Simulation summary

## V3Mn (Fm-3m), (110) surface, 8.2 Å film
LDA results
WF: 4.89 eV

## Pt2Se3Te (P21/m), sheet, 3 layers
r2SCAN+D3(BJ) results
WF: 4.98 eV

## ScGeTe (P4/nmm), (100) surface, 17.2 Å film
HSEsol results
WF: 4.65 eV

## WSTe (F-43m), (001) surface plane, 15.2 Å film
HSE12s results
WF: 4.86 eV

## Pt2Ni5Ga2 (C2/m), (110) surface, 6.8 Å film
HSE06 results
WF: 4.77 eV

## intermetallic LaAu2ZnAl, (100) film, about 8 Å thick, with Ge for the outermost Al
PBEsol results
WF: 3.72 eV

## TiSn4Se10 (titanium tin selenide), neutral Se vacancy defect (site 5 of 5) in a sheet, 30-atom cell
LDA results
WF: 5.26 eV

## LaOsGe3 (lanthanum osmium germanide) (I4mm), (100) surface plane, 13.2 Å film
PBEsol results
WF: 4.20 eV

## intermetallic La4Sc (I4/mmm), (110) surface plane, 7.7 Å film
PBEsol results
WF: 2.96 eV

## intermetallic TiNbVIr, (110) film, about 13 Å thick
optB88-vdW results
WF: 4.70 eV

## intermetallic PtPd8Sn2 (Immm), (001) surface plane, 5.9 Å film
LDA results
WF: 5.10 eV

## NiSn6Bi (C2/m), (110) surface, 17.1 Å film
PBEsol results
WF: 4.21 eV